First-principles data

According to r²SCAN, Cl_S-doped wurtzite CdS (P63mc, 2.78% of S sites, 5.5×10²⁰ cm⁻³) (regular array of uncharged dopant atoms, r2SCAN+rVV10-optimized cell of the undoped host, spin-orbit effects omitted) (remark: not checked against measurements) has a carrier group velocity at the Fermi surface divided by that of the pristine host band, corrected for the array's zone folding of 0.99, a fraction of spectral weight remaining in the unfolded band at the Fermi surface (FS) of 98 %, a chlorine admixture in the band at the Fermi energy of 1.5 % and a contribution of the replaced host atom to the band at the Fermi surface before doping of 1.5 %.
According to DD-r2SCAN, a Hf substitutional on In neighboring interstitial O in indium gallium zinc oxide (space group P2/m) (cation-ordered structure, In site coordinated by 6 O, average distance 2.19 Å, total magnetic moment 0 μB for q = +1 and 1 μB for q = 0, metastable configuration for q = +1) (remark: a lower electronic state was found; one charge is never the lowest (negative U); from an extrapolated curve; such values missed their lab check) has a reorganization energy in charge state 0, from the optimized geometry of charge state +1 of 3.43 eV and a Huang–Rhys factor in charge state 0, starting from the geometry of charge state +1 of 95.
According to PBE0-D3(BJ)//ωB97X-D3(BJ), an intermediate complex in the ligand exchange ZrCl4 + BBr3 → ZrBrCl3 + BBr2Cl in the gas phase (on the singlet surface, new bonds made with the old ones still present) (remark: not checked against measurements) has a H − H(separated reactants) at 298 K of -25.8 kJ mol⁻¹.
At the r²SCAN level, Th solute occupying a host-atom site in the Σ5 (310)/[001] symmetric tilt GB of fcc Ir (GB doped with 1 Th per 0.23 nm², tension along z (GB normal) at 0 K, ε_xx = ε_yy = 0, 44-site bicrystal, min. width 3.9 Å, inter-GB distance 14 Å, ε_zz referred to the undoped bicrystal length, σ_zz > 0 for tension) shows a σ_nn(ε = 0%) of -13.0 GPa, a σ_nn(ε = 3%) of 3.1 GPa, a σ_nn(ε = 6%) of 15.0 GPa, a σ_nn(ε = 9%) of 22.3 GPa, a σ_nn(ε = 12%) of 23.7 GPa and a σ_nn(ε = 12.75%) of 24.1 GPa.
At the GGA-PBEsol level, F at the coincidence interface between Ru(0001) and β-Si3N4(0001) (solute coverage 1 atom per 1.58 nm², 25:3 coincidence cell, 30° rotation, Si3N4 strained 2.6% and 2.6%) (remark: the same calculation in r2SCAN missed its lab check; an idealized interface, with no sites tried inside the Si3N4; the fracture surfaces are metastable) shows a change in ideal work of separation per segregant atom, Rice-Wang thermodynamic model, segregant on the Ru fracture surface (negative if embrittling) of -1.21 eV.
According to r²SCAN, an O atom (bonded to 2 In and 2 Zn; 3.26 Å from the defect) at interstitial H (charge +1; as a hydroxyl; nearest metals Zn at 2.3 Å, Zn at 2.4 Å, In at 2.7 Å, Zn at 2.9 Å and In at 2.9 Å) in amorphous In-Zn oxide (In:Zn = 2:1) (remark: such values missed their lab check; a learned potential made the glass) has a C_Q (e²qQ/h) of ¹⁷O of -1.68 MHz and an electric-field-gradient (EFG) asymmetry η of 0.63.
At the r2SCAN with semicore states level, an O atom (bonded to 3 In and 1 Ga at 1.86 to 2.41 Å) in amorphous phase of In-Ga-Zn-O with 10:1:1 cation stoichiometry (defect-free, melt-quenched sample 5) (remark: such values missed their lab check; a learned potential made the glass) shows a C_Q (e²qQ/h) of ¹⁷O of 3.79 MHz.
At the r2SCAN+rVV10 level, the etch step (*Ge)GeF3 + HF(g) + H2O(g) → *GeH + GeF4(g) + H2O(g) (HF breaking the last Ge-Ge back bond, with H2O as the proton's relay; once the site has reacted with 2 HF) on Ge(111), with one H on each top Ge atom (1.25 nm² cell) (remark: not checked against measurements; may include the relief of strain in an etched pit; other bonds change too; the product probably lies well above its usual form) shows a reaction energy ΔE_r (free reactants → free products) of 1.37 eV.
At the r2SCAN ΔSCF level, a vacancy of N next to interstitial H in h-BN (space group P63/mmc) (at the measured lattice, charge 0, atom: N with 3 B at 1.46 to 1.51 Å, 2.4 Å from the defect) (remark: such values missed their lab check) shows a N 1s core-level binding energy shift from the defect-free crystal of 0.15 eV, a N 1s initial-state CLS vs. defect-free bulk of 0.40 eV and a core-hole screening component of the nitrogen 1s XPS chemical shift vs. the defect-free crystal of -0.25 eV.
According to harmonic transition-state theory on optB88-vdW//rev-vdW-DF2, the reaction Rh(C2H4)2(acac)* → Rh(C2H4)2* + acac* on Rh(111) precovered with 10.2 H per nm² (1.57 nm² cell, acac: acetylacetonate) (remark: the same calculation in rev-vdW-DF2 missed its lab check on clean surfaces' barriers; may be too fast, as any rise to the separated fragments isn't counted) has a log10 of the forward rate constant in s⁻¹ at 200 °C of 8.6, a log10 of the forward rate constant in s⁻¹ at 300 °C of 9.5 and a log10 of the forward rate constant in s⁻¹ at 400 °C of 10.1.
At the HSE06 level, a Sc substitutional on Y in C-type yttrium sesquioxide (charge +1, spin 1/2, on the Y site with 6 O at a mean 2.28 Å, about C1 symmetry, nucleus: O with 1 Sc at 2.29 Å and 3 Y at 2.34 to 2.64 Å, with the most spin) shows a principal component of A(¹⁷O) with the smallest absolute value of 75.5 MHz, an oxygen-17 hyperfine interaction tensor eigenvalue with the middle absolute value of 76.9 MHz, a principal component of A(¹⁷O) with the largest absolute value of -270 MHz and an A_iso^core(¹⁷O) of 98.5 MHz.
According to PBEsol on r2SCAN geometries, a Cu substitutional on Al in Ru2Al3 (space group I4/mmm) (most stable of the symmetry-inequivalent sites) (remark: not checked against measurements) has a solution energy of Cu relative to bulk Cu and bulk Al of 1.66 eV.
According to harmonic transition-state theory on rev-vdW-DF2, dissociation of adsorbed Si2H6 into 2 adsorbed SiH3 on Mo(321) at a Cl precoverage of 7.2 nm⁻² (lateral cell area: 1.11 nm²) (remark: this method missed its lab check on clean surfaces' barriers; the layer rearranges into a higher form than its reference, and a lower one may exist; only an estimate, as no saddle converged) has a log10 of the site-normalized backward rate constant in s⁻¹ at unit coverages, 300 °C of -13.5 and a decadic logarithm of the reactive sticking coefficient at 300 °C in the absence of blocking by the layer of 0.0.
According to r2SCAN+rVV10, the reaction O-H* + VCl4 → O-VCl3* + HCl (first ligand exchange) on hydroxylated α-cristobalite SiO2(101) with 4.9 single silanols per nm² (lateral cell area of 1.63 nm²) (remark: not checked against measurements) has an E_ads of the unreacted molecule (negative = bound) of -0.65 eV, a net reaction energy including product desorption, from separated reactants to separated products of -0.01 eV, an energy of reaction from isolated reactants to isolated products, at the best site identified of -0.23 eV, an E(adsorbed products) − E(separated reactants), before desorption of -0.34 eV and an energy required to desorb the gaseous product of 0.33 eV.
According to r²SCAN, a Be substitutional on In neighboring a P-site vacancy in ZB indium monophosphide (charge 0, Cs symmetry, local vibrational mode: the 4th highest of 9) (remark: may lie within the host's longitudinal optical band) has a fractional contribution of the defect's beryllium atom to the kinetic energy of the mode of 0.45, a mode kinetic energy fraction on the larger contributor of 2 nearby P atoms of 0.09, a kinetic energy fraction of the mode localised on the largest contributor of the 3 P neighbours at 2.17 Å from the defect Be of 0.09, a 2nd largest fractional contribution to the mode kinetic energy among the 3 P neighbours 2.17 Å away from the Be of the defect of 0.08, a kinetic energy fraction of the mode localised on the 3rd largest contributor of the 3 P neighbours at 2.17 Å from the defect Be of 0.08 and a mode kinetic energy fraction on the smaller contributor of 2 nearby P atoms of 0.02.
At the LDA level, untwisted (0°) bilayer GaSe under in-plane interlayer translation from AbbA BccB to AbbA CaaC (ε_biaxial = -2%, registry given bottom first, anions in caps) (remark: not checked against measurements; the LDA lacks long-range dispersion) shows an interlayer binding energy per unit area of 8.62 meV Å⁻².
At the r2SCAN with semicore states level, a Ga atom (bonded to 4 O at 1.82 to 1.90 Å) in amorphous Ga-Zn oxide (Ga:Zn = 2:1) (defect-free, quenched sample 3) (remark: such values missed their lab check; a learned potential made the glass) shows a gallium-71 quadrupolar coupling C_Q of -18.5 MHz.
At the r²SCAN level, a Zn atom (bonded to 4 O; 2.94 Å from the defect) at an O vacancy (charge +2; the missing O was bonded to 4 Zn; nearest metals Zn at 1.9 Å, Zn at 2.1 Å, Zn at 2.4 Å, Zn at 2.9 Å and Zn at 2.9 Å) in indium zinc oxide (amorphous, 1 In per 3 Zn) (remark: not checked against measurements; a learned potential made the glass; without the cell's charged background, about 0.2 eV higher per unit of positive charge; with the core hole its sign may differ) shows a ΔE_B(Zn 1s, initial state) with respect to the pristine-film Zn average of 0.23 eV and an initial-state ΔBE(Zn 1s) vs. the same atom without the defect of 0.09 eV.
At the r2SCAN-D4//ωB97X-D3(BJ) level, the gas-phase abstraction Nb((CH3)3CN)(N(CH3)2)3 + CH3 → Nb((CH3)3CN)(CH3NCH2)(N(CH3)2)2 + CH4 (remark: the same calculation in ωB97M-V missed its lab check on transition metals' reaction enthalpies) shows an enthalpy change from reactants to products at 298 K of -67.5 kJ mol⁻¹.
According to r²SCAN, an O atom (bonded to 2 In and 1 Ga; 3.89 Å from the defect) at an O vacancy holding two H (charge +2; as one H on metal and a hydroxyl; the missing O was bonded to 1 In and 2 Ga; nearest metals Ga at 1.9 Å, In at 1.9 Å, Ga at 3.1 Å, Ga at 3.2 Å and Ga at 3.6 Å) in amorphous phase of In-Ga-Zn-O with 2:3:1 cation stoichiometry (remark: such values missed their lab check; a learned potential made the glass; includes a lasting rearrangement of the glass) has a C_Q (e²qQ/h) of ¹⁷O of 4.84 MHz and an electric-field-gradient (EFG) asymmetry η of 0.23.
According to r2SCAN on HSE06 geometries, substitutional Bi neighboring substitutional Zn in diamond cubic elemental silicon (charge 0, spin 1/2, about Cs symmetry, nucleus: Si with 3 Si at 2.33 to 2.35 Å and 1 Bi at 2.63 Å, 6.25 Å from the atom with the most spin) (remark: probably depends on the cell's size) has a net spin within the atom's Voronoi cell of 0.024 electrons.
According to HSE06, a Ga substitutional on Hf neighboring a W substitutional on Hf in hafnium zirconate (space group Pc) (ordered alloy, lowest-energy configuration for each charge state) (remark: the supercell may bias an open shell's anisotropy; not checked against measurements) has a gradient of formation energy against tensile biaxial strain, (001) plane, charge -1, p-type limit (E_F at VBM) of 53 meV/% and a linear coefficient of E_f(ε) for uniaxial stress in the [100] direction, ε > 0 in tension, charge state -1, ε_F at the VBM of 17 meV/%.
According to HSE06 ΔSCF on r2SCAN+rVV10 geometries, a surface O atom (bonded to 4 Hf; 2.8 Å below the adsorbate-free surface's top heavy atom) beside intact adsorbed CHF3 on clean (001) face of HfO2 in the monoclinic phase (at a coverage of 0.95/nm²) (remark: its lab check passed, but had no case like this; the surface is metastable, as it has a lower form; a bond of the surface opens) has an O 1s binding energy (referenced to the vacuum level of the adsorbate-free surface, calibrated to one measured line) of 536.08 eV and a binding energy offset of the oxygen 1s photoemission peak from the substrate's own peak of 0.03 eV.
At the r2SCAN + T-matrix level, a Mg substitutional on Ga in wurtzite gallium mononitride (space group P6_3mc) (net charge -1 e) (remark: not checked against measurements; the defect's scattering is probably a little low; a charged defect's resonance can depend on the cell's size) shows a lowest resonant phonon-scattering frequency, sharp or broad, from the scattering phase shifts of 7.5 THz.